First-principles data

## MgAl2O4 spinel (Fd-3m)
r2SCAN's harmonic phonons, and in part a learned potential's expansion of a structure that it relaxed and DFT didn't results
zero-point renormalisation (ZPR) of the bandgap using r2SCAN phonons: -801 meV
band gap renormalization at 300 K relative to the static lattice (r2SCAN phonons): -893 meV
dE_g/dT near 300 K (r2SCAN phonons): -0.710 meV/K